When S diffusion along the Σ5(310)[001] STGB in fcc Cu is calculated with RPBE (remark: the same calculation in r2SCAN missed its lab check), the activation energy including any defect formation (along [001]) is 0.58 eV, the activation energy including any defect formation (along [1-30]) is 0.95 eV, the activation energy in the easiest direction minus the bulk's is -0.70 eV and the activation energy in the easiest direction minus the bulk's, plus the segregation energy is -1.55 eV.